InAlN2 (space group Pna21, no. 33), +2% [010] uniaxial strain, lateral dimensions fixed by DFT (r2SCAN) -> calculated minimum direct band gap 1.936 eV; vs experiment: Al0.5In0.5N (alloy, wurtzite, P63mc): optical gap = 2.56 eV (film, sputtered on sapphire, degenerate n-type 10^20-10^21 cm-3, Burstein-Moss shifted)
W2Mo2S7Se (space group Pm, no. 6) by rev-vdW-DF2 -> calculated minimum direct band gap 1.345 eV